First-principles data

We ran PBEsol on ordered GaSb0.25As0.75 [#215] (+3% uniaxial strain along [110]) and found that its mean atomic volume is 24.5 A^3/atom. When W3Mo2CrN6 [#12] is calculated with PBE, the average DOS within approximately ±0.4 eV of the Fermi level is 0.465 states/eV per atom, the spin polarisation in the vicinity of the Fermi level is 12.84 % and the maximum site-projected spin moment is 1.996 μB. We ran PBEsol on Li2MnO2F [#9] (+2% biaxial strain in the (001) plane, other dimensions held) and found that its mean distance to the closest neighbouring atom is 1.952 Å, its minimum first-shell distance around O is 1.901 Å and its d_max from O to its first coordination shell is 2.342 Å. We ran PBEsol on PbVCO [P3m1] (+0.75% shear strain between [1-100] and [0001]) and found that its theoretical band gap is 0.00 eV. When AuCo4InS8 [F-43m] (at 4 GPa) is calculated with PBE, the unit-cell parameter a is 9.709 Å, the crystal density is 5.835 g/cc, the mean distance to the closest neighbouring atom is 2.273 Å and the average nearest-neighbor distance at the 4-coordinate In site is 2.434 Å. We ran MACE-MPA-0 (machine-learned potential) on BaPbHf2O6 [#38] (remark: without LO-TO splitting) and found that its highest phonon wavenumber at q = 0 (without LO–TO splitting) is 715 cm-1. We ran r2SCAN+rVV10 on ordered MoS1.5Se0.5 [#11] (+0.5% uniaxial strain along [010]) and found that its theoretical lowest direct bandgap is 1.438 eV. When Ga4SnO8 [#12] is calculated with MACE-MPA-0 (machine-learned potential) (remark: without LO-TO splitting), the highest phonon wavenumber at q = 0 (without LO–TO splitting) is 708 cm-1. We ran PBEsol on ordered GdGe0.5Si0.5 [#38] (-1.6% biaxial strain in the (001) plane) and found that its mean atomic volume is 21.5 A^3/atom. When CoAgCu2 [#12] (+1% biaxial strain in the (001) plane) is calculated with PBE, the theoretical band gap is 0.00 eV. When MnFeTi4O8 [#216] (+2% biaxial strain in the (001) plane) is calculated with PBEsol, the crystal density is 4.712 g/cc, the mean distance to the closest neighbouring atom is 1.989 Å, the minimum first-shell distance around Ti is 2.027 Å, the d_max from Ti to its first coordination shell is 2.052 Å and the strain perpendicular to the (001) plane is -2.785 %. When an ultrathin sheet of WSSe (+2% uniaxial strain in its plane, at right angles to a shortest lattice vector) is calculated with GFN1-xTB (tight binding), the lowest Γ-point phonon frequency excluding acoustic modes (imaginary reported as negative) is 96.06 cm-1. When an ultrathin sheet of ordered Hf0.5Ti0.5S3 is calculated with HSE06, the theoretical lowest direct bandgap is 1.501 eV. When gamma-Ge3N4 [Fd-3m] is calculated with PW91, the theoretical band gap is 2.23 eV. We ran GFN1-xTB (tight binding) on W2Mo2SeS7 [#8] and found that its incompressibility is 58 GPa. When Li2Pd3SSe8 [#166] is calculated with MACE-MPA-0 (machine-learned potential), the mean atomic volume is 22.1 A^3/atom. We ran rev-vdW-DF2 on CdGeSb2Se5 [#156] (-1% biaxial strain in the (0001) plane) and found that its theoretical lowest direct bandgap is 0.253 eV. We ran LDA on AlGaSe2Te [#160] (on the lattice of SbGaSe2Te) and found that its DOS at the Fermi level is 0.361 states/eV per atom. When Pb2CdCl6 [#156] is calculated with rev-vdW-DF2, the lowest Γ-point phonon frequency excluding acoustic modes (imaginary reported as negative) is 19.74 cm-1. We ran LDA on simple cubic Bi (started as P21/m) and found that its average DOS within approximately ±0.4 eV of the Fermi level is 0.640 states/eV per atom. When Pd2IrNiGe2 [#187] is calculated with PET-OMat-S (machine-learned potential), the lowest Γ-point phonon frequency excluding acoustic modes (imaginary reported as negative) is -83.49 cm-1. In the lab, GaP0.8As0.2 (alloy, F-43m) shows a smallest direct gap of 2.44 eV (polycrystal, 1e+17 carriers per cm³, 300 K, electroreflectance). When Ga5P4As [R3m] is calculated with AM05, the theoretical lowest direct bandgap is 1.315 eV. When ScInO3 [P63/mmc] is calculated with LDA, the lowest Γ-point phonon frequency excluding acoustic modes (imaginary reported as negative) is 70.49 cm-1, the mean electronic dielectric constant ε∞ is 4.675, the mean long-wavelength refractive index is 2.162 and the birefringence Δn (ne − no) is -0.023. When VPt3Se8 [P2/m] is calculated with r²SCAN, the net magnetization is 0.14 μ_B/atom. When moncheite (PtTe2) is calculated with PBE+D3(BJ), the c-axis resistivity scaling figure of merit (ρ0λ) is 17.03 10⁻¹⁶ Ω m². When In2NP [Cm] is calculated with PBEsol+D3, the mean atomic volume is 20.1 A^3/atom. When Mg4TiN4 [#215] is calculated with PBEsol, the second-order elastic constant C44 is 74.16 GPa, the Hill-averaged Poisson ratio is 0.253, the longitudinal sound speed in the polycrystalline material is 8.932 km/s, the transverse wave speed cT in a polycrystalline solid is 5.136 km/s and the Debye temperature ΘD from the average sound velocity is 734.8 K. We ran PBEsol on MnZnO2 [#156] (+3% biaxial strain in the (0001) plane) and found that its net magnetization is 1.24 μ_B/atom. We ran PBE+D3(BJ) on ordered In0.25Ga0.75S [#156] and found that its mean atomic volume is 22.8 A^3/atom. When Co2SSb2O [#6] (-1.5% biaxial strain in the (010) plane) is calculated with PBE, the strain energy Es is 4.704 meV atom⁻¹ and the half-trace of the in-plane stress tensor (compression negative) is -3.156 GPa. We ran MACE-MPA-0 (machine-learned potential) on Au2ZnSnTe4 [#121] (+2.25% shear strain between [110] and [001]) and found that its strain energy Es is 0.675 meV atom⁻¹ and its shear stress is 0.294 GPa. When TaRe [#65] (+1% uniaxial strain along [010]) is calculated with LDA, the d_max from Ta to its first coordination shell is 2.765 Å and the average transverse strain is -0.290 %.